Calculated properties

Crystal & Case & Functional & Remark & Result \\
\hline
clean C54-TiSi$_2$(001) & reaction C5H7O2* + H2 → Hacac + H* at a full inhibitor layer of acetylacetone (enol) (bound by Hacac → C5H7O2* + H*; 2.6 per nm²), surface cell area 1.57 nm², p = 10 Pa & transition-state theory on optB88-vdW//r2SCAN+rVV10 & r2SCAN+rVV10 missed its lab check on layers' densities and losses; from a constrained structure, not a true saddle; the slab has a lower form; with estimated vibrations & Arrhenius activation energy at 250 °C, relative to the adsorbed state 1.02 eV; lg(k/s⁻¹) for the reaction starting from the adsorbed state, 250 °C 1.0; decadic logarithm of the reaction probability per incident molecule at 250 °C -23.8 \\
a-Si$_3$N$_4$ with 4.3 NH$_2$/nm² and 4.3 NH/nm² & reaction N-H* + Ru(EtCp)2 → N-Ru(EtCp)* + EtCpH (Ru(EtCp)2 = bis(ethylcyclopentadienyl)ruthenium) at a full inhibitor layer of phenol (bound by phenol → C6H5O* + H*; 1.7 per nm²), less one molecule per cell,, supercell area of 1.16 nm² & rev-vdW-DF2//r2SCAN+rVV10 & not checked against measurements; an unconfirmed saddle; its edge-sharing tetrahedra may be unusually reactive; one patch of a glass that a learned potential made; the slab has a lower form & E$_{TS}$ relative to the separated reactants 1.27 eV; reaction barrier from the adsorbed state 2.37 eV; shift of the transition-state energy by the inhibitor, inhibited less uninhibited surface, each at its best site -0.36 eV \\